| Formula | Space group | System | Theory | Remark | Result |
|---|---|---|---|---|---|
| ordered AgBr0.5I0.5 | P63mc | 2D sheet, 2-layer | r2SCAN+D3(BJ) | - | mean distance to the nearest neighbour 2.774 Å; height between the outermost atoms 11.16 Å; mean spacing of the layers 7.101 Å |
| Ca2GeS4 | Ama2 | Si replacing Ge, substitution level 1/4 | HSE06 hybrid DFT | - | calculated widest gap near the Fermi level 3.690 eV; calculated gap between filled and empty levels 3.690 eV |
| Cu2HgSiS3Se | Cm | - | r2SCAN+D3(BJ) | - | volume 19.6 Å³/atom |
| spinel Ni2GeO4 | - | Cu replacing Ge, substitution level 1/8 | r2SCAN+rVV10 | doubtful | net spin moment of the cell 29 μB; largest spin moment on one atom 1.669 μB |
| Ag4Al3 | R-3m | (11-20) face, t_film = 5.8 Å | DFT-LDA | - | work function 4.21 eV |
| NbW6Mo5 | Immm | (001) face, t_film = 13.4 Å | r2SCAN+SOC | doubtful: it includes the strain energy of another functional's geometry | surface energy 3.30 J/m2 |
| BaMn2Bi2 | I4/mmm | (100) face, t_film = 6.8 Å | PBEsol+DMFT | not the ground state | largest lasting moment of a d shell in the paramagnet 3.446 μB; largest instantaneous moment of a d shell 3.600 μB |
| ordered SrGa0.5Al3.5 | P-4m2 | Sn replacing Ga, substitution level 1/4 | vdW-DF-cx | - | density of states within about 0.4 eV of the Fermi level 0.279 states/eV per atom |
| Sn5Ge8Si | Cm | Bi replacing Sn (site 2 of 5), substitution level 1/15 | r2SCAN meta-GGA | - | calculated gap between filled and empty levels 0.000 eV |
| UNi2P2 | I4/mmm | neutral P-on-Ni antisite defect, 25-site supercell, all Δμ = 0 relative to the elemental phases | DFT-LDA | - | defect formation energy 1.76 eV |
| ordered Mg0.5Cd0.5Te | R3m | (11-20) face, t_film = 4.6 Å | mBEEF | - | ionization energy 6.03 eV |
| ScFe6Ge4 | R-3m | Si replacing Ge (10-fold site), substitution level 1/16 | MACE-MPA-0 (machine-learned potential) | not the ground state | substitution energy -0.57 eV |
| Pd3Au4Cu | C2/m | neutral Cu vacancy, 32-atom cell, from the pure elements | vdW-DF-cx | doubtful: it includes the strain energy of another functional's geometry | defect formation energy 1.55 eV |
| La2FeIr3P4 | P-4m2 | Ru substituting for Fe, 1 in 4 | DFT (PBEsol) | - | lattice constant a 4.149 Å; lattice constant c 9.497 Å; mean distance from the doped site to its 4 nearest neighbours 2.482 Å; change in volume per atom 0.477 % |
| Au8Ga2Sb | P-1 | neutral Au vacancy (8-fold site), 33-site supercell, all Δμ = 0 relative to the elemental phases | DFT (PBEsol) | - | defect formation energy 0.32 eV |
| AgAl | Fd-3m | (001) surface, 8.0 Å film | HISS | - | density of states within about 0.2 eV of the Fermi level 0.342 states/eV per atom |